Calculated properties

- third transition state in the aqueous cleavage of the Si-As bond of SiF3-AsH2 (a cluster model of arsenic-doped silicon) by water, 3 further explicit waters, in pure water, associative path; at this point: Si-As breaks and 2 H transfers: B3LYP-D4/C-PCM Si–As(leaving group) distance 2.490 Å, imaginary frequency magnitude 1089 cm^-1
- fourth transition state in the aqueous cleavage of the Si-As bond of SiF3-AsH2 (a cluster model of arsenic-doped silicon) by OH⁻, 3 further explicit waters, etchant at 1 mol/L, associative path; at this point: H transfer: B3LYP-D4/C-PCM Si–As(leaving group) distance 4.466 Å, imaginary frequency magnitude 434 cm^-1